Calculations on LiYZnAs₂ (P3m1, #156) with a fit to the RPA's screening (on r²SCAN's bands) yield a reciprocal screening length of 1.23 Å⁻¹.

With DFT-r2SCAN, we obtain for the Na₅Mn₂AlF₁₂ (11̄0) surface (P1̄, #2) a specific surface energy of 0.49 J/m².

With HSE06, with r²SCAN's spin-orbit correction, we obtain for CaPb₄Te₅ (I4/mmm, #139) (wavelength: 850, thickness: 600, diameter: 5, bias: 1.2, gap: HSE06, bands: hse06) a calculated photodiode E_g of 0.48 eV.

Calculations on PbSb4Te7 (P-3m1) with rev-vdW-DF2 yield an enthalpy of formation of -0.16 eV atom⁻¹.

Calculations on MgAu3 (Pm-3m) with DFT-r2SCAN yield an enthalpy of formation of -0.39 eV atom⁻¹.

With DFT-PBEsol, we obtain for the Ta₁₃Nb₂ (210) surface (P4₂/mnm, #136) a specific surface energy of 2.83 J/m².

With r²SCANh, we obtain for CaTi₂O₅ (Pbam, #55) a calculated E_g of 4.02 eV.

With DFT-r2SCAN, we obtain for PbLa2O5 (Pnma) a shear modulus G of 45 GPa and an E of 119 GPa.

With DFT-r2SCAN, we obtain for ordered LaZr₀.₅Ti₀.₅O₂N (P2₁, #4) a density of 6.33 g cm⁻³ and an atomization energy per atom of 6.90 eV atom⁻¹.

With r²SCAN+rVV10, we obtain for InS (indium(II) sulfide) (R3̄m, #166) a magnetic moment of 0.00 μB per atom.

Calculations on Ba₇Bi₃O₂ (I4/mmm, #139) with r²SCAN+rVV10 yield a density of 6.44 g cm⁻³, an E_compound − E_competing phases of 17 meV atom⁻¹, an atomization energy per atom of 4.14 eV atom⁻¹ and a density of states at the Fermi level of 0.38 per eV per atom.

Calculations on Dy₂CdGe₂ (P4/mbm, #127) with phonons alone in r²SCAN, at 300 K yield an electron MFP at 300 K from r²SCAN of 8.4 nm.

Calculations on As₂Se₃ (arsenic(III) selenide) (Pnma, #62) (carriers: electrons) with HSE06 with spin-orbit coupling where it matters, at 300 K yield a density of states effective mass for electrons m_de with the HSE06 hybrid functional of 1.41 mₑ.

Calculations on half-Heusler ScPdBi (F-43m) with DFT-HSE06 yield a calculated smallest direct gap of 0.58 eV.

Calculations on the (105) surface of TlAgTe2 (I-42d) with r²SCAN+rVV10 (remark: perhaps lowered by a distortion) yield a specific surface energy of 0.39 J/m².

Calculations on Zr₂MnNiPt₂Sb₃ (Imm2, #44) with DFT-r2SCAN yield an enthalpy of formation of -0.79 eV atom⁻¹.

Calculations on ordered SrLaHg₀.₅Zn₀.₅Tl (P4̄m2, #115) with DFT-r2SCAN yield a mean atomic volume of 30.8 Å³/atom.

Calculations on wurtzite magnesium selenide (P6₃mc, #186) with DD-r²SCANH with spin-orbit coupling yield a calculated E_g of 4.52 eV. Experiment gives MgSe (zinc blende, F-43m) a band gap of 4.05 eV (300 K).

Calculations on Y₈P₆N (Fm3̄m, #225) with DFT-r2SCAN yield a shear modulus G of 60 GPa and an E of 147 GPa.

Calculations on cinnabar-type HgSe (P3121) with r²SCAN+rVV10 yield an enthalpy of formation of -0.25 eV atom⁻¹. Experimentally, HgSe (F-43m) has a formation enthalpy of -10.4 kcal/mol, or -0.225 eV/atom (298 K).

With DFT-r2SCAN, we obtain for Mg2IrTcO6 (R3) (remark: the magnetic order is undecided) a magnetic moment of 0.20 μB per atom.

Calculations on (NO)(BF4) (Pnma) with r²SCAN+rVV10 yield a density of 2.44 g cm⁻³, an E_compound − E_competing phases of -76 meV atom⁻¹ and an atomization energy per atom of 4.57 eV atom⁻¹. As measured, it has a density of 2.185 g/cm³ (orthorhombic).

With DFT-r2SCAN, we obtain for the ZrTeO₄ (011) surface (C2/c, #15) (remark: perhaps lowered by a distortion) a specific surface energy of 0.29 J/m².

Calculations on ordered WIrIn₀.₅Ga₀.₅ (P4̄m2, #115) with DFT-r2SCAN yield a density of 14.33 g cm⁻³, an atomization energy per atom of 6.00 eV atom⁻¹ and a density of states at the Fermi level of 0.017 per eV per atom.